Simulation summary

## polar orthorhombic (Pca2_1) Hf0.5Zr0.5O2, La on 12.5% of cation sites, Ti on 6.25% of cation sites, compensating O vacancies on 3.12% of O sites, no applied stress, random alloy modelled by one Hf13Zr13La4Ti2O62 SQS, single-domain, axis convention: 1 the longest axis, 3 parallel to P on the fluorite-referenced branch
r2SCAN meta-GGA results
remark: not checked against measurements; functionals disagree widely
piezoelectric constant e33: -0.29 C/m²

## grain boundary diffusion of Hf along the Σ5 (210)[001] symmetric tilt grain boundary in fcc Cu
RPBE results
remark: the same calculation in r2SCAN missed its lab check
migration barrier of the pair of substitutional Hf and a vacancy on Cu sites (along [001]): 1.43 eV
migration barrier of the pair of substitutional Hf and a vacancy on Cu sites (along [1-20]): 1.78 eV
migration barrier of the Hf interstitial or interstitialcy (along [001]): 1.44 eV
migration barrier of the Hf interstitial or interstitialcy (along [1-20]): 1.44 eV

## hydroxylated wz-ZnO(0001) (5.6 μ-OH nm⁻²), Al atom (in AlCl2; bonded to 2 Cl, and to 2 O of the surface) of reacted AlCl3 (split into AlCl2 (on O and Zn) and Cl (on Zn)), 0.92 nm⁻² coverage
r²SCAN ΔSCF on r²SCAN+rVV10 geometries results
remark: not checked against measurements; the slab has an unscreened polarization field; other products may be lower
core-level Al 2p3/2 binding-energy shift (relative to Al bonded to 3 Cl in gaseous AlCl3): -4.72 eV
initial-state part of the Al 2p3/2 shift (relative to Al bonded to 3 Cl in gaseous AlCl3): -3.62 eV
final-state (screening) part of the Al 2p3/2 shift (relative to Al bonded to 3 Cl in gaseous AlCl3): -1.10 eV

## reaction HfHCp(NH)* → HfH(NH)* + (Cp)* on Hf/N-terminated HfN(100)
harmonic transition-state theory on RPBE//rev-vdW-DF2 results
remark: the saddle has no imaginary mode on a rigid slab; a much lower path may exist; DFT didn't follow the whole path
log10 of the forward rate constant in s⁻¹ (200 °C): -7.1
log10 of the forward rate constant in s⁻¹ (300 °C): -3.6
log10 of the forward rate constant in s⁻¹ (400 °C): -1.1
log10 of the backward rate constant in s⁻¹ (300 °C, per site at unit coverages): 6.3